Task: estimate the r2SCAN result for Zr2CuZn3 [P63/mmc].
Answer: total magnetic moment per atom 0.41 μB per atom

Task: estimate the r2SCAN result for Sn4ZnMg3Sr2 [P-4m2, tetragonal].
Answer: zinc 3d occupation number per atom 10, mean energy of the filled zinc 3d states measured from the Fermi level -7.61 eV, tin 5s occupation number per atom 1.7, mean energy of the filled tin 5s states measured from the Fermi level -7.49 eV, tin 5p occupation number per atom 3.9 and mean energy of the filled tin 5p states measured from the Fermi level -2.40 eV

Task: estimate the HSE06 result for BeBr2 (beryllium bromide) [Ibam, orthorhombic].
Answer: calculated smallest valence-to-conduction band separation at the same k-point 6.66 eV and calculated Eg (with SOC) 6.53 eV

Q: What does r²SCAN+rVV10 give for CrTeI [P3m1, trigonal]?
A: The hole effective mass in the ab plane is 2.1 m0 and the hole effective mass along the c axis is 0.36 m0.

Q: What does r²SCAN+rVV10 give for Ag3TeI [R3]?
A: The energy offset between the first and second valence bands is 0.02 eV.

Task: estimate the r2SCAN result for ScBi2CaO6 [R3, rhombohedral].
Answer: average Ca Bader charge 1.59 e, average Bi Bader charge 2.02 e, average Sc Bader charge 2.09 e and average O Bader charge -1.29 e

Task: estimate the r2SCAN result for BiNi2Y5 [I4/mcm, tetragonal].
Answer: reflectivity at 450 nm 41 %, reflectivity at 550 nm 48 %, reflectivity at 633 nm 53 % and reflectivity at 650 nm 53 %

Q: What does r2SCAN give for Ir2HgO6 [C2/m, monoclinic]?
A: The volume is 12.7 Å³/atom.

Task: estimate the r²SCAN+rVV10 result for Ac4SbBr5 [C2/m, monoclinic].
Answer: antimony 5p occupation number per atom 3.5, mean energy of the filled antimony 5p states measured from the Fermi level -3.04 eV, bromine 4p occupation number per atom 5.2 and mean energy of the filled bromine 4p states measured from the Fermi level -5.49 eV

Q: What does r2SCAN give for Al5Ba5P [P-6m2, hexagonal]?
A: The interband imaginary permittivity ε″ at 3 eV is 14 and the interband imaginary permittivity ε″ at 5 eV is 4.1.

Task: estimate the r2SCAN result for Al2GaLa [Amm2, orthorhombic].
Answer: reflectivity at 450 nm 60 %, reflectivity at 550 nm 62 %, reflectivity at 633 nm 65 % and reflectivity at 650 nm 65 %

Task: estimate the r2SCAN result for Au2AgCa [Cmcm, orthorhombic].
Answer: volume-normalized absorption cross section of a small nanosphere in water (400–700 nm) 37 μm²/μm³ and volume-normalized absorption cross section of a small nanosphere in water (700–1350 nm) 3.6 μm²/μm³

Q: What does r2SCAN give for IrNiMnV [Pmmm, orthorhombic]?
A: The calculated Eg (with SOC) is 0.00 eV.

Q: What does r²SCAN+U give for Cu3ErPb2Sr2O8 [P4/mmm, tetragonal]?
A: The Cu–O nearest-neighbor distance is 1.86 Å, the Pb–O nearest-neighbor distance is 2.15 Å, the Er–O nearest-neighbor distance is 2.37 Å and the Sr–O nearest-neighbor distance is 2.58 Å.

Task: estimate the r2SCAN result for SnY2CaO6 [R3, rhombohedral].
Answer: average Ca Bader charge 1.57 e, average Y Bader charge 2.23 e, average Sn Bader charge 2.51 e and average O Bader charge -1.43 e

Task: estimate the r2SCAN result for YNiSb2 [P4/nmm].
Answer: wavelength of the dip in R(λ) 570 nm and dip reflectivity R_dip 42 %

Task: estimate the r2SCAN result for Ti3RhZn2 [P4mm].
Answer: Ti 3d partial density of states at the Fermi level per eV per Ti atom 0.77, Rh 4d partial density of states at the Fermi level per eV per Rh atom 0.62 and Zn 3d partial density of states at the Fermi level per eV per Zn atom 0.013

Task: estimate the r2SCAN result for In2IrCoLa6 [I4/mmm, tetragonal].
Answer: CIE L* 79, a* -5, CIELAB yellow-blue coordinate b* 8 and C* value in CIELAB color space 10

Q: What does r2SCAN give for Pd4Sr2AsP3 [P-4m2, tetragonal]?
A: The CIE L* is 80, the a* is -5, the CIELAB yellow-blue coordinate b* is 28 and the C* value in CIELAB color space is 29.

Task: estimate the r2SCAN result for PdIrMgSc [P4mm, tetragonal].
Answer: CIE L* 82, a* 0.00, CIELAB yellow-blue coordinate b* 17 and C* value in CIELAB color space 17

Task: estimate the r2SCAN result for Ir2AgSn4 [R-3m].
Answer: plasma frequency 5.37 eV, Fermi-surface rms average of vF 7.66 ×10⁵ m/s, ρ0λ product 13.6 ×10⁻¹⁶ Ω m², smallest intraband plasma frequency 2.91 eV, Drude plasma energy (maximum over directions) 6.25 eV and ρ0λ along the best axis 10.2 ×10⁻¹⁶ Ω m²

Task: estimate the r2SCAN result for Eu2O2Br [C2/m, monoclinic].
Answer: N(EF) 1.44 per eV per atom

Q: What does r²SCAN+rVV10 give for Cs4Y3NpTe8 [R-3m]?
A: The electron eff. mass (ab plane) is 0.47 m0 and the me* along c is 0.64 m0.

Task: estimate the r²SCAN+rVV10 result for Ir2Te2BrCl [Pmm2, orthorhombic].
Answer: EFG tensor eigenvalue Vzz for Br -33.5 ×10²¹ V/m², asymmetry parameter η of the Br EFG tensor 0.22, Br NQCC (absolute value) 250 MHz, position of the highest-frequency peak in the bromine NQR spectrum 126 MHz, EFG tensor eigenvalue Vzz for Cl -15.0 ×10²¹ V/m² and asymmetry parameter η of the Cl EFG tensor 0.53